Simulation summary

crystal  system  functional  remark  result
Ru(0001) surface with a (2×2) overlayer of O in hcp hollows at 0.25 ML coverage  band of the torsion of CH3 bonded to N (4 modes per cell) at the reacting site after the step Ti(NMe2)4 → Ti(NMe2)3* + NMe2*, 1.0 nm² surface cell  rev-vdW-DF2  such values missed their lab check in r2SCAN+rVV10; the product may have lower forms  harmonic vibrational frequency (intensity-weighted average) 343 cm-1
SiH3–Cl bond-breaking step SiH3Cl* → SiH3* + Cl* on Si-terminated NiSi2(111) with 1.7 PF3 nm⁻² preadsorbed  supercell area of 1.15 nm²  r2SCAN+rVV10//rev-vdW-DF2  the same calculation in rev-vdW-DF2 missed its lab check on clean surfaces' barriers; an adsorbed state may be short-lived; only an estimate, as no saddle converged  reverse barrier height, E_b,rev, from products at infinite separation on the surface 1.62 eV
a-GaZnO (Ga:Zn = 1:2)  O atom (bonded to 4 Zn; 3.66 Å from the defect) at an O vacancy holding two H (charge +2; as one H on metal and a hydroxyl; the missing O was bonded to 1 Ga and 3 Zn; nearest metals Zn at 1.7 Å, Zn at 2.0 Å, Zn at 2.9 Å, Ga at 3.0 Å and Zn at 3.1 Å)  DFT (r2SCAN)  such values missed their lab check; a learned potential made the glass; includes a lasting rearrangement of the glass; the sign means little, as η is near 1  ¹⁷O quadrupole coupling constant (C_Q) -2.21 MHz; quadrupolar asymmetry 0.96
Si-I  Au–Na defect pair (Au_Si–Na_i), charge +1, spin 1/2, about Cs symmetry, nucleus: Si with 4 Si at 2.35 to 2.47 Å and 1 Na at 2.77 Å, 4.46 Å from the atom with the most spin, mean of 2 alike  hybrid DFT (HSE06)  the ground state is unsure; the isotropic part lacks core polarization  eigenvalue of A(²⁹Si) closest to zero -6.79 MHz; ²⁹Si hyperfine parameter A_2 (principal values ordered by magnitude) -7.23 MHz; ²⁹Si HF tensor principal value A_ii (largest in magnitude) -14.1 MHz
clean MgO(100)  one impact of a neutral 35 eV Ar atom, incident along the normal, aimed at a point 0.1 Å from the highest Mg atom, on a line that passes 0.10 Å from Mg at the top and 0.09 Å from O 2.1 Å below the top, slab at 0 K, at the moment of the greatest force on the projectile  DFT (r2SCAN)  not checked against measurements; one trajectory, not a mean  E_pot relative to the resting slab plus the isolated projectile 15.62 eV
pristine (111) facet of Ag  ordered monolayer of the alkyne C10H18 (R-C≡CH → RCC* + ½ H2, R = octyl), 3.97 molecules/nm², 2 per cell  rev-vdW-DF2  not checked against measurements  reaction energy per molecule relative to the uncoated surface and gas-phase molecules (negative = favorable) -0.63 eV; area-normalized reaction energy with respect to the uncoated substrate and the vapor (negative values favorable) -2.5 eV/nm²; work function of the bare surface 4.80 eV
gas-phase oxidative addition Ru(CH3)Cp(CO) + CH4 → RuH(CH3)2Cp(CO)  -  r2SCAN-D4 on a saddle from the learned potential OrbMol-v2  not checked against measurements; DFT didn't confirm this saddle  ΔE_el(separated reactants → TS) for step 1 of 2 on the singlet potential energy surface -8.6 kJ/mol
hydroxylated α-cristobalite SiO2(101) with 4.9 single silanols per nm²  reaction O-AlMe(OiPr)* + OH → O-Al(OH)(OiPr)* + Me (ligand's substitution by a radical; following O-H* + AlMe2(OiPr) → O-AlMe(OiPr)* + CH4; the grafted Al is bonded to one O and one OH of the surface), 1.63 nm² supercell  r2SCAN+rVV10  -  Al-O internuclear distance across the new bond in the optimized product structure 1.70 angstrom
amorphous In-Ga oxide (In:Ga = 1:1)  O atom (bonded to 2 In and 1 Ga; 3.94 Å from the defect) at interstitial H (charge +1; as a hydroxyl; nearest metals Ga at 2.5 Å, In at 2.7 Å, In at 2.7 Å, Ga at 2.8 Å and In at 3.1 Å)  DFT (r2SCAN)  such values missed their lab check; a learned potential made the glass; the sign means little, as η is near 1  ¹⁷O quadrupole coupling constant (C_Q) 3.04 MHz; quadrupolar asymmetry 0.94
amorphous Ga-Zn oxide (Ga:Zn = 1:1)  Zn atom (bonded to 4 O; 3.94 Å from the defect) at an O vacancy (charge +2; the missing O was bonded to 1 Ga and 2 Zn; nearest metals Zn at 2.5 Å, Zn at 2.5 Å, Ga at 2.8 Å, Ga at 3.1 Å and Ga at 3.4 Å)  HSE06 on r2SCAN geometries  such values missed their lab check; a learned potential made the glass; includes a lasting rearrangement of the glass  ⁶⁷Zn C_Q 16.9 MHz
hydroxylated α-Al2O3(0001) slab carrying 15.3 bridging OH groups per square nanometer of surface  O atom (in C4H10AlO4; bonded to C and O; accepting an H bond from O) of the adsorbed product of the step O-AlMe(OiPr)* + O3 → O-Al(OiPr)(OOOMe)* (earlier: AlMe2(OiPr) monomer binds at O-H and loses Me as CH4), at a coverage of 0.73/nm²  PBEsol ΔSCF on r2SCAN+rVV10 geometries  its lab check passed, but had no case like this; the product may have lower forms; less sure, as electrons probably drifted into a level that the hole pulls down  binding energy E_b of the oxygen 1s level with respect to the vacuum level of the surface without adsorbates (calibrated to one measured line) 537.68 eV; binding energy offset of the oxygen 1s photoemission peak from the substrate's own peak 3.34 eV
rhombohedral Bi2Te3  Si interstitial (Si_i)  r2SCAN+rVV10  -  silicon Bader net charge at a total defect charge of +4 0.91 e; silicon Bader net charge at a total defect charge of +2 0.56 e